DFT results

tetragonal TaCuNa₂S₄ [I4̄2m] by TASK => hole conductivity effective mass (directional harmonic mean) 2.034 m₀